Calculations on Ba2SrLu4O9 (R32) (at 5 GPa) with r²SCAN yield a change in volume of -3.790 %.